{"formula": "a free-standing (112) film of 8 cation layers cut from tetragonal (P42/nmc) HfO2", "case": "indexed on a 3.6 × 3.6 × 5.2 Å cell, with 3 HCl taken up on each face per 36 Å² cell", "xc": "r²SCAN+rVV10", "remark": "not checked against measurements; it may have no barrier to the lower form; only metastable", "abs. IP polar displacement, cations vs. anions, film center [angstrom]": 0.072, "out-of-plane polar displacement of cations relative to anions at the film centre (magnitude) [angstrom]": 0.013}